Computed values

vdW-DF-cx predicts that ScAlN2 [R-3m] (at 2.5 GPa) has a V/N of 9.8 Å^3/atom.

HSE gives Zr₂MoN [Immm, orthorhombic] a calculated VBM–CBM gap of 0.00 eV.

HSE03 gives V₄InZnC₂ [P6̄m2, hexagonal] a calculated VBM–CBM gap of 0.00 eV.

PET-MAD-S 1.6 (machine-learned potential) predicts that Al7P2As3Sb2 [R3m] (-3% biaxial strain in the (10-10) plane) has a min. optical phonon freq. at Γ (imag. as negative) of 34.21 cm⁻¹.

GGA-PBEsol predicts that AgIr₇ [P4/mmm, tetragonal] has a V/N of 14.4 Å^3/atom.

HISS+SOC gives TiAuIn₂ [P4/mmm, tetragonal] a calculated VBM–CBM gap of 0.00 eV.

SevenNet-0 (machine-learned potential) predicts that YSc₂Al₂N₅ [I4/mmm, tetragonal] has a V/N of 11.3 Å^3/atom.

optB86b-vdW predicts that Mg6AgGa [I4/mmm] has a V/N of 20.5 Å^3/atom.

RPA@r2SCAN gives TiFeCoGa [F-43m] a ΔH_f of -0.45 eV atom⁻¹.

PET-OMat-S (machine-learned potential) gives SrPbTi₂O₆ [Pmm2, orthorhombic] (remark: doubtful: it relaxed to a cell whose proportions differ from the given one's by over 8%) a G_VRH of 42.13 GPa, a polycrystalline Young's modulus (Hill) of 102.8 GPa, a Poisson's ratio (Hill) of 0.220, a longitudinal sound velocity v_l (polycrystalline) of 4.490 km/s, a transverse sound velocity v_t of the polycrystalline aggregate of 2.692 km/s and an elastic-constant Debye temperature T_D of 368.8 K.

GGA-PBEsol predicts that wolframite-type GaTaO₄ (+1% uniaxial strain along [100], other dimensions held) (remark: without LO-TO splitting) has a maximum zone-center phonon frequency (no LO-TO splitting) of 809 cm⁻¹.

r²SCAN gives Ti₄Pt₄Pb₃Si [Amm2, orthorhombic] a V/N of 19.7 Å^3/atom.

r²SCAN predicts that KTlI₂ [R3m, rhombohedral] has a density of 4.623 g/cm³, a mean NN distance of 3.541 angstrom, a length of lattice vector a of 4.874 angstrom, a c of 26.05 angstrom and a mean bond length between the K site and its 6 nearest neighbours of 3.572 angstrom.

HISS+SOC gives Li2BiSbS4 [P2/m] a calculated E_g^dir of 1.492 eV.

HSE predicts that La₃As₂Te [Immm, orthorhombic] has a bulk modulus of 67 GPa.

rSCAN predicts that AuSnSb [F4̄3m, cubic] has a V/N of 26.2 Å^3/atom.

DD-r2SCANH gives MgZn₄S₂Se₃ [R3m, rhombohedral] a calculated E_g^dir of 3.178 eV.

GGA-PBEsol predicts that Al₂In₂PAsSb₂ [Fmm2, orthorhombic] (+2% uniaxial strain along [100]) has a min. optical phonon freq. at Γ (imag. as negative) of 57.61 cm⁻¹.

MACE-MPA-0 (machine-learned potential) gives CdAc₂O₄ [I4/mmm, tetragonal] a ΔH_f of -2.61 eV atom⁻¹.

r²SCAN predicts that MgHgSe₂ [Pmn2₁, orthorhombic] has a V/N of 25.7 Å^3/atom.

r²SCAN gives Al4SnSiTe2 [I-4] (on the lattice of Al4SnSiSe2) a min. optical phonon freq. at Γ (imag. as negative) of 48.49 cm⁻¹.

vdW-DF-cx gives Mn₂ZnGaGe₂ [Cmcm, orthorhombic] a density of electronic states g(E) within roughly 0.4 eV on either side of the Fermi level of 0.415 states/eV per atom, an electron spin polarization in an energy window around E_F of -20.46 % and a maximum atom-resolved spin moment of 2.059 Bohr magnetons.

HSE gives W₃Nb₂MoRu₃Ni₃ [P1̄, triclinic] an E_mix (ref. WMoRuNi and WNbRuNi, both Pmmm) of -6.828 meV/atom.

LDA gives Co2Pt2IrAl [P4mm] a density of electronic states g(E) within roughly 0.2 eV on either side of the Fermi level of 1.170 states/eV per atom, an electron spin polarization in an energy window around E_F of -44.83 % and a maximum atom-resolved spin moment of 1.843 Bohr magnetons.

r²SCAN predicts that Sc2AsO [R-3m] has a ΔH_f of -2.16 eV atom⁻¹.

r²SCAN gives TiW₂MoSi₈ [Pmmm, orthorhombic] a ΔH_f of -0.37 eV atom⁻¹.

HSE predicts that LiCa₂NS [P4/mmm, tetragonal] has a calculated E_g^dir of 2.108 eV.

HSE gives Pb₂GeSn [R3̄m, rhombohedral] (remark: without LO-TO splitting) a maximum zone-center phonon frequency (no LO-TO splitting) of 236 cm⁻¹.

LDA gives Ti2NbGeSi5 [C2] a calculated VBM–CBM gap of 0.00 eV.

GGA-PBEsol predicts that B₄N₂PAs [P3m1, trigonal] has a bulk modulus of 203 GPa.

r²SCAN gives In₆P₃As₂Sb [Pmm2, orthorhombic] (remark: without LO-TO splitting) a maximum zone-center phonon frequency (no LO-TO splitting) of 314 cm⁻¹.

HSE predicts that Ba₂RuZnN [P4/mmm, tetragonal] has a bulk modulus of 59 GPa.